compound  system  functional  remark  result
2,2,6,6-tetramethyl-3,5-heptanedione (enol) adsorbed on amorphous SiO2 with 2.1 OSiMe3 and 2.1 OH per nm²  coverage 0.69 per nm², intact  r2SCAN+rVV10  distant slab atoms move, so it may depend on the cell's size; one small patch, and a learned potential made the glass; the surface is metastable, as it has a lower form; at best metastable, as a reacted form is lower in r2SCAN+rVV10  net Bader charge on the adsorbate 0.03 e; vacuum level shift on adsorption -0.83 eV
single Ti atom on suspended monolayer h-BN with a six-atom nanopore (one ring missing), 6 rim atoms each saturated by one H  -  rev-vdW-DF2 on r2SCAN+rVV10 geometries  the same calculation in r2SCAN+rVV10 missed its lab check; an electronic state is unsure  energy relative to the free atom (at the transition state for passing through) -0.63 eV; energy relative to an adatom on the pristine sheet (at the transition state for passing through) 0.29 eV
the aqueous cleavage of the Si-N bond of SiH(NH2)2-NHSiH3 (a cluster model of hydrogen-rich nitride or polysilazane) by OH⁻  3 further explicit waters, etchant at 1 mol/L, associative path  PBE0-D3(BJ)/SMD//B3LYP-D4  this method missed its lab check  Gibbs energy of the product complex relative to the separated reactants (25 °C) -26.7 kJ/mol
an adlayer of N(CH3)2 on Mo/Si-terminated tetragonal MoSi2(110)  1.25 nm² cell  rev-vdW-DF2  not checked against measurements  mean formation energy per adsorbate (5.6 per nm², against CH4(g), NH3(g) and H2(g)) 1.58 eV
Ru_Al substitutional defect at the (112) symmetric [11̄0]-tilt grain boundary in θ-CuAl₂  most stable site, one solute atom per 0.83 nm²  r2SCAN meta-GGA  a lower, rearranged form isn't counted  shortest Ru-Al distance from the solute 2.52 Å; shortest Ru-Cu distance from the solute 2.61 Å; Bader charge of the Ru solute -3.58 e; Voronoi volume of the Ru solute 13.1 Å³
TiO₂:Zr (rutile, 1 Zr_Ti in 16 f.u.)  stress-free, space group Fmmm, the ideal rutile cell's axes a ≤ b  PBEsol on r2SCAN+rVV10 geometries  not checked against measurements; its symmetry isn't settled  mean Born effective charge of Ti along a 6.25 e; mean Born effective charge of Ti along b 6.25 e; mean Born effective charge of Ti along c 7.58 e; mean Born effective charge of Zr along a 6.07 e; mean Born effective charge of Zr along b 6.07 e; mean Born effective charge of Zr along c 7.25 e
an isolated pair of neutral Sn and Sb atoms  lowest electronic state found, positive if the Sb end is positive  scalar-relativistic r2SCAN  -  dipole moment (0.8 Å apart) -0.12 D; dipole moment (0.9 Å apart) 0.06 D; dipole moment (1 Å apart) 0.19 D; dipole moment (1.1 Å apart) 0.26 D; dipole moment (1.2 Å apart) 0.21 D; dipole moment (1.3 Å apart) 0.11 D
CH₂CHCH₂* → CH₂CCH₂* + H* on Ir(211)  -  harmonic transition-state theory on rev-vdW-DF2  this method missed its lab check on barriers  log10 of the forward rate constant in s⁻¹ (200 °C) 6.2; log10 of the forward rate constant in s⁻¹ (300 °C) 7.2; log10 of the forward rate constant in s⁻¹ (400 °C) 8.0; log10 of the backward rate constant in s⁻¹ (300 °C, per site at unit coverages) 7.9